Computed values

L12 Pt3Sn in Pm-3m, W substituting for Sn, 1 in 8 by HSE06 hybrid DFT -> density of states within about 0.4 eV of the Fermi level 0.279 states/eV per atom
In$_{3}$Se$_{2}$S$_{2}$ in P$\bar{1}$ by mBEEF -> density of states within about 0.4 eV of the Fermi level 0.191 states/eV per atom
LaIr$_{3}$Ni$_{2}$ in P6/mmm, neutral antisite Ir on the Ni sublattice, calculated in a cell of 36 atoms by HSE06 hybrid DFT -> density of states within about 0.4 eV of the Fermi level 0.588 states/eV per atom
4H-BaCrO$_{3}$ in P6$_{3}$/mmc, neutral O vacancy (site 2 of 2), calculated in a cell of 40 atoms by r2SCAN meta-GGA (remark: not the ground state) -> density of states within about 0.4 eV of the Fermi level 0.410 states/eV per atom, spin polarisation near the Fermi level 100 %, net spin moment of the cell 18 μB, largest spin moment on one atom 2.365 μB